First-principles data

formula, symmetry, functional, result
Ti5Si3N, "P63/mcm, #193", r2SCAN, D_calc 4.59 g/cm³; formation energy with respect to competing phases -23 meV per atom; cohesive energy 5.79 eV/atom; N(EF) 0.43 per eV per atom
Mn2K3H2F5, "Immm, #71", r2SCAN+rVV10, D_calc 3.11 g/cm³; formation energy with respect to competing phases 35 meV per atom; cohesive energy 3.79 eV/atom